hexagonal Ga<sub>4</sub>MgYb (No. 187), p-type conduction by r²SCAN + SOC (remark: The undoped crystal's own electrons and holes change the coefficient by 10 μV/K or more up to 10²¹ per cm³ at 300 K, up to 10²¹ at 600 K and up to 10²¹ at 900 K, and the second set's often at heavier doping and lower temperature too. Those values, of which some even have their sign reversed, hang on the overlap, and on giving electrons and holes the same relaxation time. r2SCAN can close a real gap. HSE06 gives these bands no gap) => Seebeck coefficient at 900 K and a carrier concentration of 1e+18 cm⁻³ -64 μV/K, Seebeck coefficient at 900 K and a carrier concentration of 1e+19 cm⁻³ -64 μV/K, Seebeck coefficient at 900 K and a carrier concentration of 1e+20 cm⁻³ -64 μV/K, Seebeck coefficient at 900 K and a carrier concentration of 1e+21 cm⁻³ -69 μV/K